DFT results

Fe2Pt2Ni (I4mm) | DFT (PBE) (remark: doubtful: it includes the strain energy of another functional's geometry) | formation energy per atom: -0.07 eV per atom
Sn3ZrS4Se4 (P-3m1) | vdW-DF | formation energy per atom: -0.73 eV per atom
GeBiSbSe4 (R3m) | optB88-vdW (remark: doubtful: it includes the strain energy of another functional's geometry) | formation energy per atom: -0.29 eV per atom
K2TaNbO6 (Pm) | DFT (PBEsol) | formation energy per atom: -2.67 eV per atom
NbW2TiSe8 (Pmm2) | rev-vdW-DF2 | formation energy per atom: -0.72 eV per atom
Ga4AlN5 (R3m) | PET-MAD-S 1.6 (machine-learned potential) | formation energy per atom: -0.87 eV per atom
ScGaZnO4 (R3m) | optB88-vdW (remark: doubtful: it includes the strain energy of another functional's geometry) | formation energy per atom: -2.63 eV per atom
AuGaSeTe (R3m) | PET-OMat-S (machine-learned potential) (remark: doubtful: it includes the strain energy of another functional's geometry) | formation energy per atom: -0.11 eV per atom
PbFe2ZrO6 (R3) | PW91 (remark: doubtful: it includes the strain energy of another functional's geometry) | formation energy per atom: -1.94 eV per atom
Nb2FePt3 (R-3m) | DFT (PBEsol) (remark: not the ground state) | formation energy per atom: -0.31 eV per atom
In2GaP2Sb (Imm2) | DFT (PBEsol) | formation energy per atom: -0.19 eV per atom
ZrMoN2 (P-3m1) | MACE-MPA-0 (machine-learned potential) | formation energy per atom: -0.74 eV per atom